We ran DFT (r2SCAN) on the Mg-Ir-Ga compound Mg6IrGa2 (space group P-62m, No. 189) and found that its 5d orbital population per Ir atom (occupied states) is 8.8, its mean energy of the filled iridium 5d states measured from the Fermi level is -2.26 eV, its 4s orbital population per Ga atom (occupied states) is 1.7, its mean energy of the filled gallium 4s states measured from the Fermi level is -6.04 eV, its 4p orbital population per Ga atom (occupied states) is 3.3 and its mean energy of the filled gallium 4p states measured from the Fermi level is -2.51 eV.